- copper gallium oxide (I-42d, tetragonal): DFT (r2SCAN) mean Bader charge on copper atoms 0.70 e, mean Bader charge on gallium atoms 1.89 e, mean Bader charge on oxygen atoms -1.30 e
- C13H10INO4 (P-1, triclinic): r²SCAN+rVV10 mean Bader charge on carbon atoms 0.38 e, mean Bader charge on hydrogen atoms 0.09 e, mean Bader charge on oxygen atoms -1.19 e, mean Bader charge on nitrogen atoms -1.27 e, mean Bader charge on iodine atoms 0.19 e
- ScRh4CuGa2 (P4/mmm, tetragonal): DFT (r2SCAN) mean Bader charge on scandium atoms 1.58 e, mean Bader charge on rhodium atoms -0.68 e, mean Bader charge on copper atoms 0.20 e, mean Bader charge on gallium atoms 0.48 e
- ZrPd8 (I4/mmm, tetragonal): DFT (r2SCAN) mean Bader charge on zirconium atoms 1.86 e, mean Bader charge on palladium atoms -0.23 e
- Y4Rh2Zn (P4/mmm, tetragonal): DFT (r2SCAN) mean Bader charge on yttrium atoms 1.48 e, mean Bader charge on rhodium atoms -2.46 e, mean Bader charge on zinc atoms -0.98 e
- La2Ti2O5Se2 (C2/m, monoclinic): DFT (r2SCAN) mean Bader charge on lanthanum atoms 1.96 e, mean Bader charge on titanium atoms 2.29 e, mean Bader charge on oxygen atoms -1.22 e, mean Bader charge on selenium atoms -1.18 e
- Mo2(PO4)3 (P-1, triclinic): r²SCAN+U mean Bader charge on molybdenum atoms 2.71 e, mean Bader charge on phosphorus atoms 3.92 e, mean Bader charge on oxygen atoms -1.43 e
- Ag4Br3Cl2 (C2/c, monoclinic): r²SCAN+rVV10 mean Bader charge on silver atoms 0.61 e, mean Bader charge on bromine atoms -0.44 e, mean Bader charge on chlorine atoms -0.56 e
- Mg7Ag2Au2 (Imm2): DFT (r2SCAN) mean Bader charge on magnesium atoms 1.50 e, mean Bader charge on silver atoms -1.93 e, mean Bader charge on gold atoms -3.30 e
- FeCo5Ga4 (P4/mmm): DFT (r2SCAN) mean Bader charge on iron atoms 0.34 e, mean Bader charge on cobalt atoms -0.30 e, mean Bader charge on gallium atoms 0.29 e
- Ti3Fe8Ge (R3m, rhombohedral): DFT (r2SCAN) mean Bader charge on titanium atoms 1.30 e, mean Bader charge on iron atoms -0.43 e, mean Bader charge on germanium atoms -0.50 e
- Sr2InAlS5 (Cmc2_1, orthorhombic): DFT (r2SCAN) mean Bader charge on strontium atoms 1.56 e, mean Bader charge on indium atoms 1.42 e, mean Bader charge on aluminum atoms 2.34 e, mean Bader charge on sulfur atoms -1.38 e
- NaLiNi(PO4)F (P2_1/c, monoclinic): r²SCAN+U mean Bader charge on sodium atoms 0.90 e, mean Bader charge on lithium atoms 0.91 e, mean Bader charge on nickel atoms 1.43 e, mean Bader charge on phosphorus atoms 3.87 e, mean Bader charge on oxygen atoms -1.57 e, mean Bader charge on fluorine atoms -0.82 e
- Y9Mg4Pt (P63/mmc): DFT (r2SCAN) mean Bader charge on yttrium atoms 0.74 e, mean Bader charge on magnesium atoms -0.90 e, mean Bader charge on platinum atoms -3.08 e
- Cu2Sb (P4/nmm): DFT (r2SCAN) mean Bader charge on copper atoms 0.01 e, mean Bader charge on antimony atoms -0.02 e
- C2H6NaO3PSe (P2_1/c, monoclinic): r²SCAN+rVV10 mean Bader charge on sodium atoms 0.90 e, mean Bader charge on hydrogen atoms 0.06 e, mean Bader charge on carbon atoms 0.10 e, mean Bader charge on phosphorus atoms 3.20 e, mean Bader charge on oxygen atoms -1.50 e, mean Bader charge on selenium atoms -0.13 e